Computed values

crystal	space group	case	theory	remark	⁶³Cu quadrupole coupling constant CQ [MHz]
monoclinic hafnium oxide	P2₁/c	La_Hf–Cuᵢ complex, charge +1, spin 1/2, about C1 symmetry, nucleus: Cu with 4 O at 1.91 to 1.92 Å and 2 Hf at 2.56 Å, part of the defect and with the most spin	PBEsol on HSE06 geometries	not checked against measurements	-11.4